Calculated properties

PET-OMat-S (machine-learned potential) predicts that CsRbNa<sub>4</sub>Cu<sub>2</sub>S<sub>4</sub> in #65 has a formation enthalpy of -0.92 eV atom⁻¹.

MACE-MPA-0 (machine-learned potential) gives LaInGaAl<sub>2</sub> in #63 a volume of 22.4 Å^3/atom.

DD-r2SCANH gives Be<sub>3</sub>ZnSe<sub>4</sub> in #215 (at 12 GPa) a calculated direct gap E<sub>g</sub>,dir of 3.727 eV.

PET-OMat-S (machine-learned potential) gives LiCd<sub>2</sub>GaSe<sub>4</sub> in #82 (remark: without LO-TO splitting) a highest phonon wavenumber at q = 0 (without LO–TO splitting) of 335 cm^-1.

DFT-PBEsol gives ordered SnS<sub>1.75</sub>Se<sub>0.25</sub> in #160 a formation enthalpy of -0.43 eV atom⁻¹.

DFT-r2SCAN predicts that VW<sub>2</sub> in #139 (+4.5% shear strain between [001] and [110]) has an average nearest-neighbor distance of 2.617 Å, a shortest V–neighbor distance in the first coordination shell of 2.617 Å and a first-shell V bond distance (max.) of 2.735 Å.

DFT-PBEsol gives Ta2CoNi3 in R-3m (remark: without LO-TO splitting) a highest phonon wavenumber at q = 0 (without LO–TO splitting) of 409 cm^-1.

DFT-r2SCAN gives Ta8Co3C in P422 (remark: without LO-TO splitting) a highest phonon wavenumber at q = 0 (without LO–TO splitting) of 371 cm^-1.

AM05 predicts that SnGe2Si5 in I-42m has a formation enthalpy of 0.07 eV atom⁻¹.

r2SCAN+rVV10+SOC gives Rh<sub>4</sub>Sn<sub>3</sub>Pb<sub>5</sub> in #215 (+1.2% uniaxial strain along [110]) a strain energy per atom of 0.139 meV per atom and a uniaxial stress (tension positive) of 0.346 GPa.

PET-OMat-S (machine-learned potential) predicts that In<sub>3</sub>Sn in #221 has a formation enthalpy of 0.00 eV atom⁻¹.

PBEsol0 gives K<sub>4</sub>AgCl<sub>5</sub> in #166 a c<sub>33</sub> of 33.83 GPa, a c<sub>44</sub> of 14.20 GPa, a ν<sub>VRH</sub> of 0.358, an isotropic aggregate V<sub>P</sub> of 3.593 km/s, a v<sub>t</sub> (polycrystal) of 1.691 km/s and a θ<sub>D</sub> from the mean sound velocity of 187.1 K.

optB88-vdW predicts that LaBiGa<sub>2</sub>O<sub>6</sub> in #44 has a calculated electronic band gap of 2.73 eV.

DFT-PBEsol predicts that CaTiPt<sub>2</sub>Ge in #119 has a c<sub>33</sub> of 212.8 GPa, a c<sub>44</sub> of 37.18 GPa, a direction-averaged Drude plasma frequency of 3.397 eV, an ab-plane unscreened plasma frequency of 3.489 eV, a c-axis unscreened plasma energy of 3.203 eV and a product of resistivity and electron mean free path, averaged over directions of 15.33 10⁻¹⁶ Ω m².

DFT-PBEsol gives SrMg<sub>2</sub>InAl in #107 a volume of 26.2 Å^3/atom.

DFT-PBEsol gives ordered Ba<sub>0.2</sub>Sr<sub>0.8</sub> in #166 (remark: doubtful) an ab-plane electron-phonon resistivity at 300 K of 45.61 uOhm cm, a c-axis ρ<sub>e</sub>-ph at 300 K of 51.90 uOhm cm, a λ<sub>ep</sub> of 0.198 and a conduction-electron mean free path at 300 K of 9.549 nm.

DFT-r2SCAN gives In<sub>2</sub>Ga<sub>2</sub>Sb<sub>3</sub>As in #156 (+3% biaxial strain in the (0001) plane) a lowest zone-center optical phonon frequency (negative if imaginary) of 31.86 cm^-1.

DFT-HSE06 predicts that ordered Ta<sub>0.5</sub>Nb<sub>1.5</sub>Mn in #42 has a volume of 17.0 Å^3/atom.

DFT-HSE06 gives La<sub>2</sub>CuGe in #225 a formation enthalpy of -0.54 eV atom⁻¹.

MS-B86bl predicts that TaW<sub>2</sub>Ru in #6 has a DOS within ~0.2 eV of E<sub>F</sub> of 0.852 states/eV per atom and an average band velocity magnitude at E<sub>F</sub> of 4.063 10⁵ m/s.

r2SCAN-L gives Mg2SnSiN4 in I-42m (at 15 GPa) a volume of 11.1 Å^3/atom.

DFT-HSE06 gives YLu<sub>2</sub>ScO<sub>6</sub> in #1 a calculated electronic band gap of 6.08 eV.

DFT-PBEsol gives Mo<sub>3</sub>Cu in #65 a DOS within ~0.2 eV of E<sub>F</sub> of 0.595 states/eV per atom, an average band velocity magnitude at E<sub>F</sub> of 6.121 10⁵ m/s, a direction-averaged Drude plasma frequency of 6.878 eV and a product of resistivity and electron mean free path, averaged over directions of 7.488 10⁻¹⁶ Ω m².

DFT (LDA) predicts that Mg2ZrTiO6 in C2/m has a mean clamped-ion dielectric constant of 5.343 and a directionally averaged long-wavelength refractive index of 2.312.

HISS+SOC gives LiLuPtSn in #216 (remark: doubtful) a conduction-band effective mass of 0.93 mₑ.

DFT-HSE06 gives CsRbAu2O4 in Amm2 (at 3 GPa) a calculated direct gap E<sub>g</sub>,dir of 3.799 eV.

GW (G0W0@r2SCAN) predicts that ordered Cs<sub>0.4</sub>Na<sub>0.6</sub>H in #12 has a calculated direct gap E<sub>g</sub>,dir of 5.174 eV.

SevenNet-0+D3(BJ) (machine-learned potential) gives BiSb<sub>3</sub>STe<sub>5</sub> in #6 a volume of 30.6 Å^3/atom.

PET-MAD-S 1.6 (machine-learned potential) predicts that PtPd in #141 has a formation enthalpy of -0.05 eV atom⁻¹.

DFT-PBEsol predicts that CdSiAsN in #24 has a formation enthalpy of -0.20 eV atom⁻¹.

DFT-PBEsol predicts that KBaSb in #216 has a ν<sub>VRH</sub> of 0.297, an isotropic aggregate V<sub>P</sub> of 3.040 km/s, a v<sub>t</sub> (polycrystal) of 1.634 km/s and a θ<sub>D</sub> from the mean sound velocity of 152.8 K.

PBEsol+DMFT predicts that 1T-NbSe<sub>2</sub> (-0.75% uniaxial strain along [1-100]) has a highest long-lived on-site d-electron moment in the paramagnetic (PM) phase of 0.178 μ_B, an instantaneous d-shell moment (maximum over sites) of 1.714 μ_B and a mass enhancement m*/m of 1.133.